When tetragonal GeS2 (germanium disulfide) (P4_12_12) is calculated with r2SCAN, the computed band-gap energy is 2.1 eV. In the lab, GeS2 (phase not stated) shows a band gap of 3.4 eV.